DFT results

LaCu$_{2}$Sb$_{2}$O$_{4}$S$_{2}$ [I4/mmm, tetragonal]
functional: r2SCAN+rVV10
per-atom electron population of the occupied S(3p) states: 4.9
occupied S 3p band centre relative to E$_{F}$: -3.43 eV

KIrH$_{2}$Cl$_{8}$ [P$\bar{1}$, triclinic]
functional: r2SCAN+rVV10
electron DOS mass m$_{de}$: 6.2 m_e
N$_{C}$ (300 K): 3.9e+20 cm^-3
E(next same-spin CB) − E(lowest CB): 0.05 eV
hole effective mass m$_{p}$*: 7.8 m_e
hole DOS effective mass: 7.8 m_e
N$_{v}$ at 300 K: 5.5e+20 cm^-3

C$_{8}$H$_{24}$N$_{4}$O$_{20}$P$_{4}$ [P$\bar{1}$, triclinic]
functional: r2SCAN+rVV10 shifted to the HSE06 gap
long-wavelength limit of the optical refractive index n$_{∞}$: 1.55
ε$_{inf}$: 2.41
n(589 nm): 1.56
birefringence Δn at long wavelengths: 0.034
birefringence Δn at 589 nm: 0.035
ν$_{d}$: 76

Sc$_{4}$C$_{2}$F$_{3}$ [P$\bar{3}$m1, trigonal]
functional: r2SCAN+rVV10
real part ε$_{1}$ of the complex permittivity for 633 nm light: 7.0
dielectric loss factor ε″ at 633 nm wavelength: 1.2

RbTeS$_{3}$ [P$\bar{1}$, triclinic]
functional: r2SCAN+rVV10 shifted to the HSE06 gap
n (λ = 589 nm, E at 22° to b): 2.30
principal refractive index at 589 nm (23° from a): 2.92
RI at 589 nm (45° from the c axis): 3.15

BaCaSiS$_{4}$ [P2$_{1}$/m, monoclinic]
functional: HSE06
calculated VBM–CBM gap: 3.62 eV

Cs3Zr2I9 [P63/mmc]
functional: r2SCAN+rVV10
CBM effective mass: 2.10 m_e

Ca$_{3}$Pd$_{4}$Ge$_{4}$ [Immm, orthorhombic]
functional: r2SCAN
per-atom electron population of the occupied Pd(4d) states: 9.4
occupied Pd 4d band centre relative to E$_{F}$: -3.49 eV
per-atom electron population of the occupied Ge(4s) states: 1.5
occupied Ge 4s band centre relative to E$_{F}$: -8.82 eV
per-atom electron population of the occupied Ge(4p) states: 3.2
occupied Ge 4p band centre relative to E$_{F}$: -2.88 eV

BaSrAuGe$_{2}$Si [Fmmm, orthorhombic]
functional: r2SCAN
unscreened free-carrier plasma energy ħω_p: 1.68 eV
minimum unscreened ħω_p over polarizations: 1.30 eV
energy of the lowest plasmon mode: 12.06 eV
solar-weighted absorptance of an optically thick sample: 57 %
visible light transmission (VLT) through a 10 nm film: 29 %
spectral width of the hyperbolic regime: 0.00 eV

Al$_{2}$Se$_{3}$ [Cc, monoclinic]
functional: r2SCAN+rVV10
⟨q$_{Bader}$⟩(Al): 2.21 e
⟨q$_{Bader}$⟩(Se): -1.48 e

NiV$_{2}$O$_{6}$·4H$_{2}$O [C2/c, monoclinic]
functional: HSE06
calculated VBM–CBM gap: 3.99 eV

InAs$_{3}$O$_{9}$ [Cc, monoclinic]
functional: r2SCAN shifted to the HSE06 gap
long-wavelength limit of the optical refractive index n$_{∞}$: 1.72
ε$_{inf}$: 2.96
n(589 nm): 1.75
birefringence Δn at long wavelengths: 0.023
birefringence Δn at 589 nm: 0.024
ν$_{d}$: 41